Computed values

Formula & Functional & Nb-H bond length within the adsorbate [Å] \\
\hline
NbCp2 adsorbed on Si-terminated NbSi2(10-12) & rev-vdW-DF2 & 2.21 \\